Computed values

Task: estimate the LAK on r2SCAN geometries result for an O atom (bonded to 2 In, 1 Ga and 1 Zn; 3.98 Å from the defect) at interstitial H (charge +1; as a hydroxyl; nearest metals Ga at 2.2 Å, Ga at 2.4 Å, Zn at 2.5 Å, In at 3.0 Å and In at 3.0 Å) in amorphous In-Ga-Zn oxide (In:Ga:Zn = 3:2:1) (remark: such values missed their lab check; a learned potential made the glass).
Answer: C_Q (e²qQ/h) of ¹⁷O -2.35 MHz

Task: estimate the r2SCAN result for an O atom (bonded to 1 In and 3 Zn; to 2 In and 2 Zn without the defect; 2.40 Å from the defect) at an O vacancy holding one H (charge +1; as H on metal; the missing O was bonded to 2 In and 2 Zn; nearest metals Zn at 1.9 Å, In at 2.1 Å, In at 2.2 Å, Zn at 2.3 Å and Zn at 3.0 Å) in In-Zn-O in the amorphous phase (In:Zn at. ratio 1:1) (remark: not checked against measurements; a learned potential made the glass; without the cell's charged background, about 0.2 eV higher per unit of positive charge; with the core hole its sign may differ).
Answer: initial-state contribution to the O 1s binding energy shift from the average over O atoms in the defect-free film 0.25 eV and O 1s binding energy shift in the initial-state approximation, relative to the same atom without the defect 0.34 eV

Q: What does LAK + Landauer transport give for the (50-54) twin boundary in WC-type TaN (remark: the same calculation in r2SCAN missed its lab check on pure metals' clean boundaries; a lower structure may exist; sensitive to the cell, as the crystal has few channels)?
A: The AR is 129 fΩ m², the ⟨R⟩, average electron reflection probability is 77.0 % and the area-normalized Landauer conductance is 0.005973 ×10¹⁵ S/m².

Q: What does PBEsol on HSE06 geometries give for a Si dangling bond (backed by two N and one O) with As in place of the Si (charge -1; spin moment 1 μB; 0.1 Å into the amorphous Si3N4 from the interface; nearest its centre are As at 0.0 Å, N at 1.8 Å and O at 1.8 Å) in a stack of SiO2 over Si3N4 (remark: atoms' shifts narrowly missed their lab check; one small model of the interface)?
A: The change in Si 2p binding energy on introducing the defect (initial-state model, single-atom value, highest among 3 kinds of site 3.4 Å from the defect centre) is -0.28 eV, the initial-state N 1s binding energy shift due to the defect, for a single atom 3.4 Å from the defect centre is -2.18 eV, the initial-state O 1s binding energy shift due to the defect, for a single atom 3.4 Å from the defect centre is -0.33 eV and the initial-state O 1s binding energy shift due to the defect, for a single atom 3.5 Å from the defect centre is -0.25 eV.

Q: What does HSE06 on r2SCAN geometries give for an O atom (bonded to 4 In; 3.63 Å from the defect) at interstitial H (charge +1; as a hydroxyl; nearest metals Zn at 2.4 Å, In at 2.6 Å, Zn at 2.8 Å, In at 2.9 Å and In at 2.9 Å) in In-Zn-O in the amorphous phase (In:Zn at. ratio 2:1) (remark: such values missed their lab check; a learned potential made the glass)?
A: The C_Q (e²qQ/h) of ¹⁷O is -2.86 MHz.

Task: estimate the r2SCAN result for an O atom (bonded to 2 In and 1 Ga at 1.86 to 2.22 Å) in amorphous oxide with a metal composition of In:Ga:Zn = 2:3:1 (pristine, quenched model 4) (remark: such values missed their lab check; a learned potential made the glass).
Answer: C_Q (e²qQ/h) of ¹⁷O 3.37 MHz and asymmetry parameter η of the electric field gradient tensor 0.36

Q: What does LAK ΔSCF on r2SCAN geometries give for a metal with a share of the trapped electrons at an O vacancy (charge 0) in low-density a-InGaZnO4 (ρ = 5.53 g/cm³) (remark: not checked against measurements; a learned potential made the glass; some sites may ionize in a larger cell; some sites include a lasting rearrangement of the glass)?
A: The Ga 2p BE shift vs. the defect-free film's Ga mean (average of 23 Ga sites) is -0.52 eV, the minimum Ga 2p core-level binding-energy shift over 23 Ga sites (relative to the Ga mean in the defect-free film) is -1.27 eV, the maximum ΔEB(Ga 2p) over 23 Ga-occupied sites, referenced to the mean for Ga in the defect-free film is 0.31 eV, the 1σ width of the Ga 2p core-level shift (CLS) distribution for the 23 sites where that species is Ga is 0.34 eV, the In 3d BE shift vs. the defect-free film's In mean (average of 26 In sites) is -0.30 eV and the minimum In 3d core-level binding-energy shift over 26 In sites (relative to the In mean in the defect-free film) is -1.30 eV.

Task: estimate the LDA result for perovskite BaZrO3 with 1 Al for Zr and 1 Nb for Zr in 8 formula units (lowest arrangement found, stress-free, space group P4/m, pseudocubic axes a ≤ b ≤ c) (remark: not checked against measurements; its symmetry isn't settled).
Answer: lattice parameter a 4.099 Å, length of lattice vector b 4.099 Å, unit cell parameter c 4.105 Å, volume per formula unit 68.98 Å^3 and mean octahedron–anion–octahedron bond angle 176.9 deg

Task: estimate the RPBE on r2SCAN geometries result for Zr migration by the vacancy mechanism in TiSi (Pnma) (on Ti's site, paired with a vacancy of Ti, axes b < c < a) (remark: not checked against measurements).
Answer: vacancy–solute binding energy, positive for attraction 0.04 eV

Task: estimate the HSE06 result for interstitial K in cubic yttrium sesquioxide (#206) (minimum-energy geometry along the jump path) (remark: not checked against measurements).
Answer: lowest of the three principal elastic dipole components, charge +1, Fermi level pinned to the VBM (positive = lattice dilation) 12.4 eV, P2 (principal elastic dipole components ordered P1 ≤ P2 ≤ P3, positive = expansive), q = +1, EF = E_VBM 13.3 eV and largest principal value of the elastic dipole tensor in charge state +1 with the Fermi level at the VBM (positive for lattice expansion) 13.3 eV

Task: estimate the HSE06+D3(BJ)//r2SCAN+rVV10 result for a 6-atom Ir cluster on fluorinated α-Al2O3(0001), with 15.3 bridging F per nm² (lowest form found, unreacted with the surface) (remark: the same calculation in r2SCAN+rVV10 missed its lab check).
Answer: Eb/n relative to isolated adatoms (positive = attractive) 3.23 eV, cohesive energy per atom of the adsorbed cluster, including its bonding to the surface, vs. free atoms (positive = bound) 3.58 eV and dissociation energy into adsorbed 4-atom and 2-atom clusters 5.32 eV

Q: What does B3LYP-D4/C-PCM give for the transition state in the aqueous cleavage of the Si-F bond of Si(SiH3)3-F (a cluster model of silicon after a halogen's etch) by water (no further explicit waters, etchant at 1 mol/L, direct path with no adduct; at this point: Si-O forms, Si-F breaks and H transfer)?
A: The Si-F bond distance (bond to the leaving group) is 2.190 Å, the imag. freq. (abs. value) is 266 cm⁻¹, the forming Si–O bond distance is 1.839 Å and the angle between the incoming and leaving groups at the reaction center is 69 deg.

Q: What does ωB97M-V//ωB97X-D3(BJ) give for the product complex of the gas-phase protolysis Ta((CH3)3CN)(N(CH3)2)3 + HCOOH → Ta((CH3)3CN)(N(CH3)2)2(HCOO) + HN(CH3)2 (2S+1 = 1) (remark: not checked against measurements)?
A: The relative enthalpy at 298 K (vs. separated reactants) is -164.2 kJ mol⁻¹.

Q: What does ωB97M-V//ωB97X-D3(BJ) give for the EI fragmentation LaCl3(CO) + e⁻ → [CO]⁺ + LaCl3 + 2e⁻ (gas phase) (remark: not checked against measurements)?
A: The thermochemical threshold Eth(0 K) is 14.68 eV.

Task: estimate the LDA on r2SCAN+rVV10 geometries result for a free-standing rutile (P42/mnm) GeO2(100) slab with 6 cation layers (2×2 in-plane cell, uptake of 3 H2O per face per 51 Å²) (remark: not checked against measurements).
Answer: total energy referenced to the bulk P42/mnm rutile phase and isolated H2O molecules (T = 0 K) -48.2 meV per cation

Task: estimate the ωB97M-V//r2SCAN+rVV10 result for OH adsorbed on amorphous Si3N4 (F: 4.3 nm⁻², NH: 4.3 nm⁻²) (molecular adsorption, coverage 0.86 nm⁻²) (remark: not checked against measurements; one small patch, and a learned potential made the glass; the surface is metastable, as it has a lower form; a bond of the surface opens).
Answer: adsorption energy E_ads (negative = exothermic) -2.68 eV

Task: estimate the HSE06 on r2SCAN geometries result for a Ga atom (bonded to 5 O at 1.90 to 1.96 Å) in Ga-Zn-O in the amorphous phase (Ga:Zn at. ratio 5:1) (pristine, quenched model 8) (remark: such values missed their lab check; a learned potential made the glass).
Answer: nuclear quadrupole coupling constant C_Q of ⁷¹Ga 21.1 MHz

Task: estimate the HSE06 ΔSCF on r2SCAN geometries result for an In atom (with a share of the trapped electrons; neighbours O at 2.10, 2.12 and 2.21 Å; nearest metal Ga at 2.85 Å; 1.4 Å from the defect) at an O vacancy (charge 0; the missing O was bonded to 1 In and 2 Ga; nearest metals In at 1.4 Å, Ga at 1.8 Å, Ga at 2.3 Å, In at 3.5 Å and In at 3.5 Å) in amorphous In-Ga-Zn oxide (In:Ga:Zn = 3:1:1) (remark: not checked against measurements; a learned potential made the glass; it may ionize in a larger cell).
Answer: In 3d core-level shift (CLS) from the mean In binding energy in the pristine film -0.80 eV

Q: What does r2SCAN+rVV10 give for a gain peak (mostly the C-H stretch of CH3 bonded to C; the lower in wavenumber of 2 such) in the infrared difference spectrum (after less before, reacting groups only, field normal to the surface, 20 cm-1 line width) of the step AlMe2(OiPr) → AlMe(OiPr)* + Me* on bare ruthenium (0001) substrate (cell covering 1.0 square nanometres) (remark: such values missed their lab check in r2SCAN+rVV10; the product may have lower forms)?
A: The harmonic frequency ω is 2897 cm⁻¹.

Q: What does LAK ΔSCF on r2SCAN geometries give for an O atom (neighbours Ga at 1.90 Å (which has 4 O), Ga at 2.02 Å (5 O), In at 2.04 Å (4 O); 3.97 Å from the defect) at an O vacancy (charge +2; the missing O was bonded to 3 Ga; nearest metals Ga at 2.1 Å, Ga at 2.4 Å, Ga at 2.5 Å, In at 3.2 Å and Ga at 3.3 Å) in In-Ga-O in the amorphous phase (In:Ga at. ratio 1:2) (remark: not checked against measurements; a learned potential made the glass; without the cell's charged background, about 0.2 eV higher per unit of positive charge)?
A: The O 1s core-level shift (CLS) from the mean O binding energy in the pristine film is 0.23 eV.

Q: What does PW6B95-D3(BJ)//ωB97X-D3(BJ) give for the reactant complex of the gas-phase protolysis MoCp2Cl2 + HCOOH → Mo(HCOO)CpCl2 + CpH (singlet) (remark: not checked against measurements)?
A: The relative enthalpy at 298 K (vs. separated reactants) is -52.0 kJ mol⁻¹.

Task: estimate the harmonic transition-state theory on optB88-vdW//rev-vdW-DF2 result for the surface reaction SiHSi_ads → SiH_ads + Si_ads on single-crystal Rh(100) (remark: the same calculation in rev-vdW-DF2 missed its lab check on barriers).
Answer: 300 °C reverse rate constant per site at unit coverages, log10(k/s⁻¹) 3.0

Task: estimate the ωB97X-D3(BJ) result for the pre-reaction complex of the gas-phase protolysis InCl3 + HN(CH3)2 → In(N(CH3)2)Cl2 + HCl (2S+1 = 1).
Answer: In-Cl bond length (bond that breaks during the reaction) 2.32 Å, MBO(In–Cl) for the bond broken during the reaction 0.97, H-N bond length (bond that breaks during the reaction) 1.02 Å, MBO(H–N) for the bond broken during the reaction 0.95, In–N distance (bond formed in the reaction) 2.25 Å and Mayer bond index of the In-N bond that the reaction creates 0.43

Task: estimate the HSE06 result for Al2O3/In0.5Ga0.5As(110) interface with a nearby arsenic vacancy (site 5.0 Å inside In0.5Ga0.5As from interface 1, where the upper (110) face of In0.5Ga0.5As meets Al2O3, with 2 Ga and 2 In nearest neighbours) (remark: one site in one model).
Answer: total spin magnetisation in charge state -1 0.00 Bohr magnetons and shortest Ga–In separation across the vacancy, charge state -1 2.92 Å

Q: What does DD-PBE0 on HSE06 geometries give for interstitial Rh in 4H-carborundum (4H polytype, charge 0, spin 1/2, about C1 symmetry, nucleus: C with 4 Si at 1.81 to 2.03 Å and 1 Rh at 2.18 Å, 3.34 Å from the atom with the most spin)?
A: The isotropic ¹³C hyperfine coupling constant is 1.85 MHz, the anisotropic ¹³C HFC A_aniso (A∥ = A_iso + 2A_aniso) is 3.86 MHz and the Voronoi spin population of the atom is 0.037 electrons.

Task: estimate the rev-vdW-DF2 result for an ordered monolayer of the thiol C7H8S (R-SH → RS* + ½ H2, R = benzyl) on adsorbate-free Ir(111) surface (2-molecule cell, 4.49 molecules/nm²) (remark: this kind of calculation missed its lab check; such changes were mostly too negative).
Answer: work function shift ΔΦ on coating -2.03 eV

Task: estimate the HSE06 result for Au on the Ga site in gallium mononitride (charge +1, spin 3/2, about C3v symmetry, nucleus: Au with 4 N at 2.12 Å, part of the defect and with the most spin) (remark: transition-metal guests' couplings missed their lab check; the orbital term is left out, and may be large).
Answer: ¹⁹⁷Au hyperfine A-tensor eigenvalue closest to zero -141 MHz, middle-magnitude ¹⁹⁷Au hyperfine A-tensor eigenvalue -142 MHz, A(¹⁹⁷Au) principal value (largest in magnitude) -142 MHz and core-polarisation part of the ¹⁹⁷Au Fermi-contact coupling -37.4 MHz

Q: What does binary-encounter-Bethe (BEB) theory on G0W0 levels//ωB97X-D3(BJ) give for gaseous WBr4 (name: tungsten tetrabromide) (remark: not checked against measurements)?
A: The σ_ion (total, electron impact, 70 eV) is 22.2 Å², the σ_ion (total, electron impact, 100 eV) is 20.8 Å², the σ_ion (total, electron impact, 200 eV) is 15.6 Å², the σ_ion (total, electron impact, 500 eV) is 8.77 Å² and the σ_ion (total, electron impact, 1000 eV) is 5.22 Å².

Task: estimate the r2SCAN result for Ti-doped 3C-SiC (F-43m) with 6.25% of the C sites substituted (3.0×10²¹ cm⁻³) (periodic doping, neutral charge state, lattice vectors held at pristine r2SCAN values, 3m symmetry at the dopant, SOC off) (remark: not checked against measurements; the conduction band edge is ill-defined).
Answer: energy shift on doping of the lowest component of the split conduction band minimum -2.910 eV, spectral weight of the lowest level of the split conduction band edge 7 %, doping-induced shift of the second-lowest level of the split conduction band edge -0.648 eV, spectral weight (split conduction band edge, 2nd-lowest level) 35 %, shift ΔE of the third-lowest CBM-derived level upon doping 0.438 eV and spectral weight of the third-lowest CBM-derived level 42 %

Q: What does PBEsol give for the band of the Si-N stretch of NH bonded to Hf and Si (one mode per cell) at the reacting site after the step N-H* + Hf(NEtMe)4 → N-Hf(NEtMe)3* + HNEtMe on α-cristobalite SiO2(101) surface with 4.9 NH2/nm² (cell covering 1.6 square nanometres) (remark: not checked against measurements; one of several forms of this termination; the product may have lower forms)?
A: The integrated IR absorption intensity per cell, polarised along the surface normal is 130 km/mol.

Task: estimate the ωB97M-V//ωB97X-D3(BJ) result for gaseous Co(acac)(C4H6)⁻ (quartet, anion of: (acetylacetonato)(butadiene)cobalt) (remark: a ground state's spin is unsure).
Answer: relative electronic energy of the doublet state (quartet = 0) 0.10 eV

Q: What does ωB97X-D3(BJ) give for the gas-phase protolysis Ta(CH3O)2I3 + CH3OH → Ta(CH3O)3I2 + HI?
A: The newly formed Ta–O bond distance in product 1 is 1.86 Å, the Mayer bond order (MBO) of the newly formed Ta–O bond in the first product is 1.22, the Hirshfeld charge q(Ta) in the first product is 0.66 e, the distance between the newly bonded H and I atoms in the second product is 1.61 Å and the Mayer bond order (MBO) of the newly formed H–I bond in the second product is 0.99.